- low-cristobalite SiO2 (101) facet terminated by single silanols at 4.9/nm², O atom (bonded to Mo) of intact adsorbed MoOCl4, adsorption density 0.61 nm⁻²: r2SCAN on r2SCAN+rVV10 geometries ground-state q_Bader(O) -0.65 e, Bader charge on O in the core-hole state, including the charge of the hole -0.45 e, screening electrons gained by the adsorbate with the core hole (Bader count, which overstates charge transfer) 0.11
- monoclinic HfO2 (P21/c), interstitial Ag, charge +1: r2SCAN net Bader charge of one oxygen atom located 4.4 Å from the centre of the defect -1.34 e